DFT results

[PBEsol] Al2AuZr (space group P4/mmm, No. 123), lithium substituting for gold (Li_Au), substituted fraction x = 1/8: ΔE_sub = 1.1 eV
[r2SCAN] Al4Mo2NbTi3 (space group P1, No. 1): E_form = -0.3 eV per atom
[HSE06] Pt3RhBa8 (space group R-3m, No. 166), neutral interstitial barium (Ba_i), 24 atoms per supercell, pure elements as reference (remark: doubtful: it includes the strain energy of another functional's geometry): E_form = 1.9 eV
[HSE06] Al4CuNi2 (space group R3m, No. 160), neutral vacancy on the nickel sublattice (V_Ni) (next to 6 Al and 6 Ni), calculated in a cell of 28 atoms: average DOS within approximately ±0.4 eV of the Fermi level = 0.339 states/eV per atom
[MACE-MPA-0 (machine-learned potential)] Zn3CdTe4 (space group R3m, No. 160), neutral copper interstitial defect (Cu_i), 32 atoms per supercell, pure elements as reference: E_form = 1.1 eV
[LDA] 1T-tantalum disulfide, chromium substituting for tantalum (Cr_Ta), dopant: Cr, 11.1%: average DOS within approximately ±0.4 eV of the Fermi level = 0.452 states/eV per atom, spin polarisation of the electronic states near the Fermi level = -6.32 %, net magnetic moment of the simulation cell (spin only) = 2.071 Bohr magnetons, maximum spin magnetic moment on a single atom = 2.067 Bohr magnetons
[PET-OMat-S (machine-learned potential)] SnTi4C2P(11-20) surface (space group P-6m2, No. 187), d_slab = 7.9 Å: E_surf = 2.1 J/m^2
[PBEsol] SrIr2Si2 (space group I4/mmm), neutral Ir vacancy, 25-atom cell: average DOS within approximately ±0.4 eV of the Fermi level = 0.332 states/eV per atom
[SevenNet-l3i5 (machine-learned potential)] Rb2LiAlF6 (space group P-3m1), (11-20) surface, 5.9 Å film: E_surf = 0.2 J/m^2
[HSE06] Sc4Rh2AuCu (space group R-3m), (10-10) surface, 5.3 Å film: electron work function = 3.3 eV
[HSE12s] CdZnS2 (space group I-42d), (110) surface, 6.0 Å film: valence band maximum below the vacuum level = 6.7 eV
[r2SCAN+rVV10] Pd7NiPtFeMn2 (space group Cm, No. 8) (remark: doubtful: it includes the strain energy of another functional's geometry): E_form = -0.3 eV per atom
[r2SCAN] Mo2NbN3 (space group P6322, No. 182): average DOS within approximately ±0.4 eV of the Fermi level = 0.441 states/eV per atom
[PBEsol+D3(BJ)] Sn3K2Te5(100) surface (space group C2/m, No. 12), d_slab = 13.6 Å (remark: doubtful: it includes the strain energy of another functional's geometry): E_surf = 0.3 J/m^2
[PBEsol] VAlSrO5 (space group C2/c, No. 15), neutral vacancy on the oxygen sublattice (v_O) (4-fold site), calculated in a cell of 32 atoms: theoretical largest gap near EF = 1.162 eV, theoretical HOMO-LUMO gap = 0.065 eV
[OFR2] NbTaTi3, film, in (110) orientation,, around 10 Å in thickness, indices relative to the ordered structure's axes: electron work function = 3.6 eV
[PBEsol] Cs3H2F (space group I4/mmm, No. 139), sulfur substituting for fluorine (S_F), substituted fraction x = 1/5 (remark: doubtful): net magnetic moment of the simulation cell (spin only) = 0.494 Bohr magnetons, maximum spin magnetic moment on a single atom = 0.255 Bohr magnetons
[PBEsol] Ni2PtFe9 (space group P4/mmm, No. 123), aluminum substituting for iron (Al_Fe) (next to 8 Fe), substituted fraction x = 1/18: ΔE_sub = -1.0 eV
[r2SCAN+rVV10] FeRbSe2 (space group C2/c, No. 15), phosphorus substituting for selenium (P_Se), substituted fraction x = 1/16: net magnetic moment of the simulation cell (spin only) = 1 Bohr magnetons, maximum spin magnetic moment on a single atom = 3.486 Bohr magnetons
[r2SCAN] BaSrMg2Si2 (space group P4mm), neutral Si vacancy (site 2 of 2), 24-atom cell: average DOS within approximately ±0.4 eV of the Fermi level = 0.349 states/eV per atom
[r2SCAN] AlB2 (aluminum diboride), film, in (10-11) orientation,, around 10 angstroms thick, outermost aluminum swapped out for titanium: average DOS within approximately ±0.2 eV of the Fermi level = 0.353 states/eV per atom
[PBEsol] Ni3Ta(0001) surface (space group P63/mmc, No. 194), d_slab = 8.5 Å: E_surf = 2.5 J/m^2
[HSE06] Mo2MgSi2(100) surface (space group P4/mbm, No. 127), d_slab = 9.9 Å (remark: doubtful: it includes the strain energy of another functional's geometry): E_surf = 2.8 J/m^2
[rVV10] Sn2TiZrSe8 (space group P3m1, No. 156), neutral vacancy on the selenium sublattice (V_Se) (site 8 of 8), 48 atoms per supercell, pure elements as reference: E_form = 3.2 eV